Computed values

Compound & Case & Functional & Remark & Energy relative to the polar Pca21 phase [meV per formula unit] \\
\hline
antipolar o-Hf$_{0.5}$Zr$_{0.5}$O$_{2}$ (Pbca) with 6.25% of cation sites occupied by Zn and 6.25% by W & relaxed lattice parameters and positions (zero stress), one Hf$_{14}$Zr$_{14}$Zn$_{2}$W$_{2}$O$_{64}$ SQS, no configurational averaging & DFT-LDA & not checked against measurements & -9.1 \\
P21/c ZrO$_{2}$ co-doped with 6.25% Al on the cation sublattice and 3.12% Cl on the anion sublattice & relaxed lattice parameters and positions (zero stress), one Zr$_{30}$Al$_{2}$O$_{62}$Cl$_{2}$ SQS, no configurational averaging & r2SCAN meta-GGA & not checked against measurements & -43.0 \\
aluminum and tungsten co-doped tetragonal-phase Hf$_{0.5}$Zr$_{0.5}$O$_{2}$ (P42/nmc), at 12.5% and 6.25% of cation sites, respectively & relaxed lattice parameters and positions (zero stress), one Hf$_{13}$Zr$_{13}$Al$_{4}$W$_{2}$O$_{64}$ SQS, no configurational averaging & DFT-LDA & the same calculation in r2SCAN+rVV10 missed its lab check; the tetragonal cell is distorted, and is tetragonal only on average & -49.1 \\
antipolar o-HfO$_{2}$ (Pbca) with 6.25% of cation sites occupied by Si and 6.25% by Sn & relaxed lattice parameters and positions (zero stress), one Hf$_{28}$Si$_{2}$Sn$_{2}$O$_{64}$ SQS, no configurational averaging & r2SCAN meta-GGA & not checked against measurements; the polar phase is strongly distorted & 34.0 \\